Simulation summary

Li₂NiZnSb₂ (space group Pna2₁, No. 33) by r²SCAN => maximum local magnetic moment 0.27 Bohr magnetons, magnetisation μ0M 0.00 T, absolute DOS spin polarization at EF 0.00 %, min(E_non-FM) − EFM -5 meV per magnetic atom
strontium sulphate (space group P2₁/c, No. 14) by HSEsol => ΔHf -2.42 eV/atom; vs experimental value: SrSO4 (Pnma): formation enthalpy -1453.1 kJ/mol, or -2.5101 eV/atom (298 K)
Pd₂Al (space group I4/mmm, No. 139) by r²SCAN => ΔHf -0.80 eV/atom
HgBe3Te4 (space group P-43m), interstitial H by the study of a defect (r²SCAN+rVV10, against HSE06's band edges) => defect formation energy at mid-gap under the most favorable growth conditions 1.76 eV
Li₂Ba₂AgAsTe₂ (space group P6₃mc, No. 186) by r²SCAN => r2SCAN electronic dielectric constant 7.84
Ta₇Nb₁₂N₂₀ (0001) surface (space group P6̄m2, No. 187) by r²SCAN => surface energy 0.97 J/m²
ScB₃C₃ (space group P6₃/mcm, No. 193) by r²SCAN => ΔHf -0.35 eV/atom
hexagonal cobaltous oxide (101̄0) surface, on: cation by r²SCAN => adsorption energy for H₂O bound to a cationic metal or metalloid centre -1.07 eV, adsorption energy for NH₃ bound to a cationic metal or metalloid centre -1.31 eV, adsorption energy difference (H₂O minus NH₃) at a metal or metalloid cation site 0.24 eV